{"formula": "ScTaRuIr", "sg": "F-43m, cubic", "case": "V_Sc[0], 32-atom cell, from the pure elements", "xc": "HSE", "remark": "doubtful: it includes the strain energy of another functional's geometry", "ΔEf [eV]": 2.05}